{"compound": "Ti2Rh2MgZn", "space_group": "C2/m", "method": "MACE-MPA-0 (machine-learned potential)", "lowest optical phonon at the zone centre (negative if imaginary) [cm⁻¹]": 66.12}
{"compound": "MgPb3Sn2Se6", "space_group": "P3m1", "method": "vdW-DF2", "lowest optical phonon at the zone centre (negative if imaginary) [cm⁻¹]": -32.96}
{"compound": "C4H12AgN2O6", "space_group": "C2/c, #15", "method": "rVV10", "lowest optical phonon at the zone centre (negative if imaginary) [cm⁻¹]": 49.83}
{"compound": "Zr6MoCu", "space_group": "Pmmm", "method": "DFT-PBEsol", "lowest optical phonon at the zone centre (negative if imaginary) [cm⁻¹]": 71.46}
{"compound": "FeRuPtAu5 intermetallic", "space_group": "Pmm2, #25", "method": "DFT-PBEsol", "lowest optical phonon at the zone centre (negative if imaginary) [cm⁻¹]": 56.17}
{"compound": "C8Si4TaTiW2", "space_group": "Cm, #8", "method": "PET-OMAD-S (machine-learned potential)", "lowest optical phonon at the zone centre (negative if imaginary) [cm⁻¹]": 81.96}
{"compound": "Mo2Ge3 (molybdenum germanide)", "space_group": "C2/m, #12", "method": "PET-OMat-S (machine-learned potential)", "lowest optical phonon at the zone centre (negative if imaginary) [cm⁻¹]": 86.50}
{"compound": "RuGaO4 (ruthenium gallium oxide)", "space_group": "P21/c, #14", "method": "MACE-MPA-0 (machine-learned potential)", "lowest optical phonon at the zone centre (negative if imaginary) [cm⁻¹]": 115.7}